With r²SCAN, we obtain for Cu2Ge [Pnma] a magnetic moment of 0.00 μB per atom.

Calculations on monoclinic Ba3P4Zn2 [C2/m, #12] with r²SCAN yield a magnetic moment of 0.00 μB per atom.